First-principles data

Task: estimate the DFT-r2SCAN result for Sr<sub>2</sub>NiRhO<sub>6</sub> in #1.
Answer: largest atomic moment 1.56 μB, magnetisation 0.00 T and lead of parallel spins over the best other order -9.1 meV per magnetic atom

Task: estimate the DFT-HSE06 result for Rb<sub>2</sub>MnSe<sub>2</sub> in #72.
Answer: largest atomic moment 4.36 μB, magnetisation 0.00 T and lead of parallel spins over the best other order -94 meV per magnetic atom

Task: estimate the r²SCAN+rVV10 result for V<sub>2</sub>O<sub>3</sub>H(OH)<sub>2</sub> in #12.
Answer: largest atomic moment 1.13 μB, magnetisation 0.42 T, size of the spin polarisation at Fermi level 100 % and lead of parallel spins over the best other order 6 meV per magnetic atom

Task: estimate the DFT-r2SCAN result for EuPtCd in Pnma.
Answer: largest atomic moment 6.77 μB, magnetisation 1.18 T, size of the spin polarisation at Fermi level 45 % and lead of parallel spins over the best other order 9 meV per magnetic atom